DFT results

At the hybrid DFT (HSE06) level, a neutral Zn monovacancy in tin zinc oxide Sn2ZnO3 (#31) (24-atom simulation cell, with respect to the elemental phases) (remark: doubtful: it includes the strain energy of another functional's geometry) shows a formation energy of 2.69 eV.
According to DFT (LDA), a neutral vanadium self-interstitial in rubidium manganese vanadium bromide RbMnVBr6 (#149) (27-atom simulation cell, with respect to the elemental phases) (remark: doubtful: it includes the strain energy of another functional's geometry) has a formation energy of -0.18 eV.
According to r²SCAN+rVV10, a neutral Sb-on-Pd antisite (12-fold site) in Pd6Sb2P (#157) (27-atom simulation cell, with respect to the elemental phases) has a formation energy of 1.66 eV.
According to r²SCAN+D3(BJ)-ATM+SOC, a neutral H interstitial in BaAu4In6 intermetallic (#187) (33-atom simulation cell, with respect to the elemental phases) (remark: doubtful: it includes the strain energy of another functional's geometry) has a formation energy of 0.48 eV.
According to PET-OMat-S (machine-learned potential), a neutral Se monovacancy (site 3 of 3) in Sc6BSe5 (#12) (36-atom simulation cell, with respect to the elemental phases) has a formation energy of 3.91 eV.
At the DFT (PBEsol) level, a neutral Zr-on-Hf antisite in HfZrRuRh intermetallic (#216) (32-atom simulation cell, with respect to the elemental phases) shows a formation energy of 0.19 eV.
At the hybrid DFT (HSE06) level, a neutral Bi-on-Te antisite (site 1 of 3) in Sn4BiTe5 (R-3m) (30-atom cell, from the pure elements) (remark: doubtful: it includes the strain energy of another functional's geometry) shows a formation energy of 0.38 eV.
According to DFT (LDA), a neutral Na vacancy (site 2 of 2) in Na3BrI2 (Immm) (30-atom cell, from the pure elements) (remark: doubtful: it includes the strain energy of another functional's geometry) has a formation energy of 3.96 eV.
According to hybrid DFT (HSE06), a neutral Na self-interstitial in rubidium sodium vanadium fluoride Rb2NaVF6 (#225) (30-atom simulation cell, with respect to the elemental phases) (remark: doubtful: it includes the strain energy of another functional's geometry) has a formation energy of 1.22 eV.
At the DFT (r2SCAN) level, a neutral As monovacancy (site 2 of 2) in Ga5N2PAs2 (#8) (30-atom simulation cell, with respect to the elemental phases) shows a formation energy of 1.75 eV.
According to MACE-MPA-0 (machine-learned potential), a neutral Bi monovacancy in cesium bismuth oxide CsBiO2 (#15) (32-atom simulation cell, with respect to the elemental phases) has a formation energy of 3.98 eV.
At the hybrid DFT (HSE06) level, a neutral As monovacancy (3-fold site) in barium cadmium arsenide Ba2Cd2As3 (#12) (42-atom simulation cell, with respect to the elemental phases) (remark: doubtful: it includes the strain energy of another functional's geometry) shows a formation energy of 2.44 eV.
At the DFT (r2SCAN) level, a neutral Li self-interstitial in cesium lithium manganese telluride CsLiMnTe2 (#119) (45-atom simulation cell, with respect to the elemental phases) (remark: not the ground state) shows a formation energy of 0.54 eV.
At the DFT (PBEsol) level, a neutral Li interstitial in cesium yttrium cadmium bromide CsYCdBr6 (#149) (27-atom simulation cell, with respect to the elemental phases) (remark: doubtful: the cell's symmetry or starting geometry may have kept it from a lower structure) shows a formation energy of -0.43 eV.
At the MACE-MPA-0 (machine-learned potential) level, a neutral N-on-P antisite in GaAl3N3P (#38) (64-atom simulation cell, with respect to the elemental phases) shows a formation energy of -2.52 eV.
According to DFT (r2SCAN), a neutral Pt vacancy in PtAu2 (P-3m1) (27-atom cell, Pt-rich) (remark: doubtful: it includes the strain energy of another functional's geometry) has a formation energy of 0.94 eV.